First-principles data

PBEsol predicts that Ca$_2$Pt$_2$Cd (Immm, #71) (remark: not checked against measurements) has a λ$_e$-ph of 0.238, a λ$_{tr}$ (∥ a) of 0.246, a transport electron-phonon coupling constant λ$_{tr}$ along b of 0.245, a transport electron-phonon coupling strength λ$_{tr}$ for current along c of 0.212 and an ω$_{log}$ of 10.8 meV.
r2SCAN gives WPt$_2$ (Immm, #71) (remark: not checked against measurements) a λ$_e$-ph of 0.522, a λ$_{tr}$ (∥ a) of 0.734, a transport electron-phonon coupling constant λ$_{tr}$ along b of 0.511, a transport electron-phonon coupling strength λ$_{tr}$ for current along c of 0.546 and an ω$_{log}$ of 14.3 meV.